Simulation summary

formula  space group  case  method  result
ZrHfSiGe  Pmm2  -  revTPSS  calculated band gap 0.00 eV
Nb2TaN3  P-6m2  -  PET-OMat-S (machine-learned potential)  volume 11.1 Å³ per atom
AlP3N4  Pmm2  -  DFT-r2SCAN  density of states within about 0.2 eV of the Fermi level 0.255 states/eV per atom
ScInO3  R32  -  mBJ  hole mass (harmonic mean over directions) 1.628 m_e
ordered PtGe0.125Si0.875  Pm  +3% shear strain between [100] and [001]  DFT-PBEsol  density of states within about 0.4 eV of the Fermi level 0.257 states/eV per atom; energy relative to the unstrained cell 4.268 meV/atom; shear stress 3.024 GPa
HfZr3S2Se6  Pm  +3% uniaxial strain along [010]  SevenNet-0+D3(BJ) (machine-learned potential)  volume 23.9 Å³ per atom
beta-Ag2Te  P21/c  -0.8% biaxial strain in the (010) plane  DFT-r2SCAN  longest distance from Te to its first shell of neighbours 3.199 Å; strain normal to the (010) plane 0.934 %
TiPtSi2  P4/mmm  on the lattice of TiNiSi2  MACE-MPA-0 (machine-learned potential)  bulk modulus 378 GPa